First-principles data

## α-cristobalite SiO₂(101) surface with 4.9 single silanol groups per nm², C atom (bonded to 3 H and C; one of 3 alike) of intact adsorbed AlEt3, coverage 0.61 per nm²
r²SCAN ΔSCF on r²SCAN+rVV10 geometries results
remark: not checked against measurements
C 1s core-level shift (CLS) referenced to the C atom with 3 H and one C as neighbors in an isolated triethylaluminum (TEA) molecule: -0.91 eV
initial-state part of the C 1s shift (relative to C bonded to 3 H and C in gaseous AlEt3): -0.14 eV
final-state (screening) part of the C 1s shift (relative to C bonded to 3 H and C in gaseous AlEt3): -0.77 eV